Simulation summary

compound, space group, functional, remark, formation energy from the elements [eV/atom]
ordered Mg0.5Cd0.5S, "R3m, rhombohedral", AM05, -, -0.97
Zn3Pb3Se5Te, "P3m1, trigonal", PET-OMAD-S (machine-learned potential), -, -0.40
In4Al2N3Sb3, "P3m1, trigonal", MACE-MPA-0 (machine-learned potential), -, 0.12
Cs3P, "P6/mmm, hexagonal", DFT-HSE06, doubtful: it includes the strain energy of another functional's geometry, -0.09
V2Pt, "Fmmm, orthorhombic", PET-OMat-S (machine-learned potential), -, -0.35
W2TiMoS8, "P3m1, trigonal", rVV10, -, -1.01
BaCdS2O8, "R-3, rhombohedral", r²SCAN+D4, -, -2.04
Ga3Al2N2P3, "I-4m2, tetragonal", DFT-r2SCAN, -, -0.56
RuPdSi, "F-43m, cubic", PET-OMat-S (machine-learned potential), -, -0.43
Mn2GaBi3, "P-4m2, tetragonal", MS1, doubtful: it includes the strain energy of another functional's geometry, 0.12
InNbO3, P4mm, DFT-PBEsol, doubtful: it relaxed to a cell whose proportions differ from the given one's by over 8%, -2.10
Ba2CaTe3, "P-3m1, trigonal", DFT-r2SCAN, -, -2.03